First-principles data

Task: estimate the r2SCAN result for ScAsS in No. 129.
Answer: interband ε2 (0.5 eV) 1.9, interband ε2 (0.75 eV) 1.2, interband ε2 (1 eV) 3.8, interband ε2 (1.25 eV) 3.6, interband ε2 (1.5 eV) 13 and interband ε2 (2 eV) 12

Task: estimate the r2SCAN result for Co4ZnGe6 in I-42m.
Answer: interband ε2 (3 eV) 18 and interband ε2 (5 eV) 14

Task: estimate the r2SCAN result for Sc₃Ir₄In in No. 166.
Answer: interband ε2 (3 eV) 8.8 and interband ε2 (5 eV) 15

Task: estimate the r2SCAN result for In₃Sn₂ in No. 166.
Answer: interband ε2 (0.5 eV) 170, interband ε2 (0.75 eV) 83, interband ε2 (1 eV) 48, interband ε2 (1.25 eV) 34, interband ε2 (1.5 eV) 32 and interband ε2 (2 eV) 19

Task: estimate the r2SCAN result for YPd₅Ge in No. 123.
Answer: interband ε2 (0.5 eV) 1.5, interband ε2 (0.75 eV) 8.1, interband ε2 (1 eV) 16, interband ε2 (1.25 eV) 28, interband ε2 (1.5 eV) 28 and interband ε2 (2 eV) 27

Q: What does r2SCAN give for TiAuZn in No. 194?
A: The interband ε2 (3 eV) is 9.3 and the interband ε2 (5 eV) is 9.7.

Task: estimate the r2SCAN result for Ta₂VRu in No. 123.
Answer: interband ε2 (0.5 eV) 82, interband ε2 (0.75 eV) 53, interband ε2 (1 eV) 36, interband ε2 (1.25 eV) 32, interband ε2 (1.5 eV) 33 and interband ε2 (2 eV) 34

Task: estimate the r2SCAN result for Ag₈Zn₃Al₂ in No. 12.
Answer: interband ε2 (0.5 eV) 108, interband ε2 (0.75 eV) 64, interband ε2 (1 eV) 50, interband ε2 (1.25 eV) 35, interband ε2 (1.5 eV) 25 and interband ε2 (2 eV) 15

Task: estimate the r2SCAN result for PtGaSi in No. 216.
Answer: interband ε2 (3 eV) 9.7 and interband ε2 (5 eV) 7.3

Q: What does r2SCAN give for Ti₄IrAg in No. 123?
A: The interband ε2 (3 eV) is 14 and the interband ε2 (5 eV) is 8.7.

Task: estimate the r2SCAN result for LaMg3Ag2 in C2/m.
Answer: interband ε2 (3 eV) 7.0 and interband ε2 (5 eV) 3.2

Task: estimate the r2SCAN result for Hf₃Pt₁₂Al in No. 123.
Answer: interband ε2 (3 eV) 25 and interband ε2 (5 eV) 10

Q: What does r2SCAN+rVV10 give for Sr₂HgBiP in No. 11?
A: The interband ε2 (3 eV) is 9.8 and the interband ε2 (5 eV) is 6.3.

Q: What does r2SCAN give for FeIr₄CuGa₂ in No. 123?
A: The interband ε2 (0.5 eV) is 17, the interband ε2 (0.75 eV) is 14, the interband ε2 (1 eV) is 23, the interband ε2 (1.25 eV) is 24, the interband ε2 (1.5 eV) is 24 and the interband ε2 (2 eV) is 21.

Task: estimate the r2SCAN result for CrMn₂Ir in No. 123.
Answer: interband ε2 (3 eV) 20 and interband ε2 (5 eV) 11

Task: estimate the r2SCAN result for MgCoZn₁₂ in No. 12.
Answer: interband ε2 (0.5 eV) 68, interband ε2 (0.75 eV) 44, interband ε2 (1 eV) 48, interband ε2 (1.25 eV) 40, interband ε2 (1.5 eV) 39 and interband ε2 (2 eV) 40

Q: What does r2SCAN give for LaNi2Zn2 in I4/mmm?
A: The interband ε2 (0.5 eV) is 81, the interband ε2 (0.75 eV) is 57, the interband ε2 (1 eV) is 28, the interband ε2 (1.25 eV) is 23, the interband ε2 (1.5 eV) is 24 and the interband ε2 (2 eV) is 21.

Q: What does r2SCAN give for Ti₂SbP in No. 160?
A: The interband ε2 (0.5 eV) is 72, the interband ε2 (0.75 eV) is 45, the interband ε2 (1 eV) is 34, the interband ε2 (1.25 eV) is 29, the interband ε2 (1.5 eV) is 25 and the interband ε2 (2 eV) is 18.

Q: What does r2SCAN+rVV10 give for Y₃In₃HfTe₈ in No. 166?
A: The interband ε2 (3 eV) is 11 and the interband ε2 (5 eV) is 11.

Task: estimate the r2SCAN+rVV10 result for CaLa₂N in No. 160.
Answer: interband ε2 (3 eV) 3.4 and interband ε2 (5 eV) 4.9

Q: What does r2SCAN give for La₆RhIr in No. 163?
A: The interband ε2 (3 eV) is 8.9 and the interband ε2 (5 eV) is 5.8.

Task: estimate the r2SCAN result for La₂Zn₄Ga₃Si in No. 115.
Answer: interband ε2 (3 eV) 18 and interband ε2 (5 eV) 7.7

Task: estimate the r2SCAN result for FeNi₃ in No. 65.
Answer: interband ε2 (0.5 eV) 33, interband ε2 (0.75 eV) 25, interband ε2 (1 eV) 23, interband ε2 (1.25 eV) 30, interband ε2 (1.5 eV) 30 and interband ε2 (2 eV) 23

Q: What does r2SCAN give for Pd7AuGa2 in I4/mmm?
A: The interband ε2 (3 eV) is 11 and the interband ε2 (5 eV) is 5.6.

Q: What does r2SCAN give for Y₂Ni₃PdAs₄ in No. 115?
A: The interband ε2 (0.5 eV) is 53, the interband ε2 (0.75 eV) is 49, the interband ε2 (1 eV) is 36, the interband ε2 (1.25 eV) is 24, the interband ε2 (1.5 eV) is 18 and the interband ε2 (2 eV) is 16.

Q: What does r2SCAN give for CuGa₆ in No. 63?
A: The interband ε2 (3 eV) is 11 and the interband ε2 (5 eV) is 3.4.

Task: estimate the r2SCAN result for LaZnAs2 in P4/nmm.
Answer: interband ε2 (3 eV) 15 and interband ε2 (5 eV) 9.6

Task: estimate the r2SCAN result for Ti₂Ni₂Rh in No. 127.
Answer: interband ε2 (3 eV) 26 and interband ε2 (5 eV) 9.2

Q: What does r2SCAN give for Hf₂Pd in No. 227?
A: The interband ε2 (3 eV) is 14 and the interband ε2 (5 eV) is 8.8.

Task: estimate the r2SCAN result for Pt₅GeSi in No. 123.
Answer: interband ε2 (0.5 eV) 10, interband ε2 (0.75 eV) 12, interband ε2 (1 eV) 18, interband ε2 (1.25 eV) 35, interband ε2 (1.5 eV) 51 and interband ε2 (2 eV) 45

Task: estimate the r2SCAN result for Sr₂Pt₃Zn₅ in No. 72.
Answer: interband ε2 (3 eV) 8.7 and interband ε2 (5 eV) 4.3

Q: What does r2SCAN give for Hf₃NiPt₂Zn₃ in No. 189?
A: The interband ε2 (0.5 eV) is 90, the interband ε2 (0.75 eV) is 53, the interband ε2 (1 eV) is 30, the interband ε2 (1.25 eV) is 20, the interband ε2 (1.5 eV) is 17 and the interband ε2 (2 eV) is 27.